1. CsMg3ZnPAs2 (Pmm2): TPSS effective mass of electrons 0.28 m_0
2. H6 Rb3 Rh1 (Fm-3m), pressurized to 1.5 GPa: HSE06 hybrid DFT effective mass of electrons 0.53 m_0
3. C4H6 (C2/m), -2.25% biaxial strain in the (001) plane: SCC-DFTB+LJ (tight binding) (remark: doubtful) effective mass of electrons 3.66 m_0
4. h-BN (P6_3/mmc): rev-vdW-DF2 effective mass of electrons 0.52 m_0
5. Bi2 Ga1 S6 Sb1 (R3m): HSE06+D3(BJ) effective mass of electrons 0.27 m_0
6. O11 Sc2 Si4 (P-1), pressurized to 6 GPa: r²SCAN+rVV10 effective mass of electrons 1.09 m_0
7. Br4 Ge1 Pb1 (C2/m): optB88-vdW effective mass of electrons 0.38 m_0
8. MgSn3O4 (I4mm), +2.4% shear strain between [110] and [001]: r²SCAN+D3(BJ) effective mass of electrons 0.46 m_0
9. Mg1 Te1 (P-3m1): rev-vdW-DF2 effective mass of electrons 0.27 m_0
10. Hg4Zn4S7Se (P3m1): r²SCAN+rVV10 effective mass of electrons 0.09 m_0
11. Cs1 H1 I2 (I4/mcm): r2SCAN meta-GGA effective mass of electrons 0.67 m_0
12. ZnGa2S4 (P-3m1), on the lattice of ZnIn2S4: rev-vdW-DF2 (remark: doubtful: the gap is so narrow that the bands may be inverted) effective mass of electrons 0.18 m_0
13. Cs1 N2 V1 (Fd-3m): GGA-PBEsol effective mass of electrons 0.21 m_0
14. C3H5N9 (P-1), +2% (001) biaxial strain, out-of-plane dimension fixed: r2SCAN meta-GGA effective mass of electrons 2.56 m_0
15. C1 I1 N1 (R3m): HSE06+D3 effective mass of electrons 0.89 m_0
16. K2NiF4-type Ca2GeO4, +1.5% (100) biaxial strain: GGA-PBEsol effective mass of electrons 0.42 m_0
17. ordered In0.25Sc0.75N (R3m): GGA-PBEsol effective mass of electrons 0.31 m_0
18. Al2 S1 Se2 (I4_1md), pressurized to 2 GPa: HSE06 hybrid DFT effective mass of electrons 0.38 m_0
19. YSc2Al2N5 (C2/m), +1% biaxial strain in the (001) plane, other dimensions held: GGA-PBEsol effective mass of electrons 0.37 m_0
20. BeO (P42/mnm), +1% biaxial strain in the (100) plane: DFT-LDA effective mass of electrons 0.60 m_0
21. InSiGe2C3N (Pm): HSE06 hybrid DFT effective mass of electrons 0.36 m_0
22. B1 Ca1 O5 P1 (P3_221): DFT-LDA effective mass of electrons 0.54 m_0
23. C2H2N2O (Pnma): r²SCAN+D3(BJ) (remark: doubtful) effective mass of electrons 4.84 m_0
24. Na2FeC5N6H4O3 (Pnnm), -2% (001) biaxial strain: GGA-PBEsol effective mass of electrons 9.14 m_0